Computed values

Co3 Fe1 Ni3 Ru1 (space group Pmm2), superlattice with a 2 + 2 repeat by PBE => mean Ru–neighbor distance (12 nearest neighbors) 2.543 Å
S2 Sn1 Ta1 (space group P6_3/mmc) by PBE (remark: doubtful: it includes the strain energy of another functional's geometry) => formation energy -0.89 eV per atom
S1 Se1 Si1, sheet, bilayer, one layer rotated by 180°, Se directly above Se by LDA+SOC (remark: doubtful) => electron affinity χ 5.77 eV
Mg4S2TeSe (space group R3m), 2 + 2 superlattice by PBEsol => calculated band gap 1.17 eV
Mo2TeSSe2 (space group R3m), 1 + 1 superlattice by PBE+D3(BJ) => volume 20.1 A^3/atom
Ag1 Au1 In1 Sn1 (space group Pmm2), superlattice with a 1 + 1 repeat by PBEsol => DOS near EF (about ±0.4 eV) 0.337 states/eV per atom
As4 Bi1 Ga6 Sb1 (space group P-4m2), superlattice with a 1 + 1 repeat by r2SCAN+D3(BJ) (remark: doubtful: it includes the strain energy of another functional's geometry) => formation energy -0.28 eV per atom
MoAlN2 (space group P3m1) by SevenNet-l3i5 (machine-learned potential) => single-crystal elastic constant C44 39.16 GPa, Γ-point frequency of the computational cell's topmost phonon branch 732.1 cm-1
SbAsFeGaO6 (space group R3), 1 + 1 superlattice by HSE03 (remark: not the ground state) => magnetization M 0.50 μB per atom
YBiO2Cl2 (space group P4mm), 1 + 1 superlattice by PBE (remark: doubtful: it includes the strain energy of another functional's geometry) => formation energy -2.13 eV per atom
O2 Pt1, sheet, untwisted bilayer, O over a subsurface O site of the other layer by PBE => electron affinity χ 5.42 eV
ordered In0.5Ga0.5Se0.5S0.5 (space group Pm), superlattice with a 1 + 1 repeat by PBEsol => average electron effective mass 0.30 m₀
silver subfluoride (Ag2F) (space group P-3m1) by PBE => DOS near EF (about ±0.4 eV) 0.122 states/eV per atom
FeCo2Ni (space group P3m1) by PBEsol => formation energy 0.02 eV per atom
ordered BaTe0.5Se0.5 (space group P4/nmm), superlattice with a 4 + 4 repeat by LDA => harmonic mean of the directional hole effective masses 0.394 m₀
VCrS4 (space group I-4), 1 + 1 superlattice by PBE => magnetization M 0.50 μB per atom
GaTe, sheet, two layers, parallel, Te over Te by PBE+D3(BJ) => lattice parameter along the a axis 4.070 Å, average nearest-neighbor distance 2.564 Å, separation of the outermost nuclei along the surface normal 14.13 Å, centre-to-centre interlayer spacing 9.107 Å
As1 Bi1 Ga4 P1 Sb1 (space group Cm), superlattice with a 1 + 1 repeat by LDA (remark: doubtful: it includes the strain energy of another functional's geometry) => formation energy -0.11 eV per atom
ordered Sn0.25Ge0.75S0.5Te0.25Se0.25 (space group Pm), superlattice with a 1 + 1 repeat by LDA => volume 22.4 A^3/atom
WMoSe2S2 (space group P-6m2), 2 + 2 superlattice by LDA => average electron effective mass 0.64 m₀
ordered In0.5Al0.5ScO3 (space group R3) by MACE-MPA-0 (machine-learned potential) => formation energy -3.01 eV per atom
Ag2 Co1 Sn1 (space group Pm) by PBEsol => mean Co–neighbor distance (12 nearest neighbors) 2.828 Å
A15 Nb3Sn (space group Pm-3n) by LAK (remark: doubtful) => DOS near EF (about ±0.4 eV) 1.012 states/eV per atom
Ge1 Si1 W1 (space group P4/mmm), superlattice with a 1 + 1 repeat by PBE => calculated band gap 0.00 eV
Bi1 Ge1 Sb1 Te4, sheet, 180°-twisted bilayer with Te directly above non-interfacial Te by HSE06 (remark: doubtful) => valence band maximum below the vacuum level 5.44 eV
WO2, sheet, two layers, turned 180°, O over O by rev-vdW-DF2 => calculated band gap 1.25 eV
C1 Hg1 Mn6 N1 Zn1 (space group P4mm), superlattice with a 1 + 1 repeat by SCAN => DOS near EF (about ±0.4 eV) 0.443 states/eV per atom, spin polarisation near the Fermi level -27.93 %, max. atomic spin moment ms 3.490 Bohr magnetons
MoWGe2Si2 (space group Aem2), 2 + 2 superlattice by LDA => DOS near EF (about ±0.4 eV) 0.182 states/eV per atom
ordered Mg0.5Zn0.5Se (space group Pmc2_1), superlattice with a 1 + 1 repeat by PET-OMat-S (machine-learned potential) => compression modulus 49 GPa
Hf2TiCrN4 (space group P-3m1), 1 + 1 superlattice by LDA (remark: doubtful: it includes the strain energy of another functional's geometry) => formation energy -1.44 eV per atom
Mo1 S1 Se1 Te2 V1 (space group P3m1), superlattice with a 1 + 1 repeat by PBEsol => DOS near EF (about ±0.4 eV) 0.367 states/eV per atom, spin polarisation near the Fermi level -21.79 %, max. atomic spin moment ms 0.679 Bohr magnetons
S1 Se1 W1, sheet, bilayer, one layer rotated by 180°, S at the hollow site by vdW-DF-cx (remark: doubtful) => valence band maximum below the vacuum level 4.55 eV